Computed values

compound & space group & method & boron electric field gradient (Vzz) [×10²¹ V/m²] & quadrupole asymmetry parameter for boron & magnitude of e²qQ/h at the B site [MHz] & B NQR frequency ν_NQR (highest line) [MHz] \\
\hline
AgIn(BF4)2 & P-3 & DFT-r2SCAN & 0.097 & 0.00 & 0.095 & 0.048 \\